Calculated properties

calcium nitride Ca3N2 [R-3c], (10-10) face, d_slab = 3.5 Å | TASK | electron affinity 0.46 eV